Calculations on CuPSe (space group Pnma, No. 62) with DFT-r2SCAN yield an electronic density of states near the Fermi level (within about 0.4 eV) of 0.188 states/eV per atom.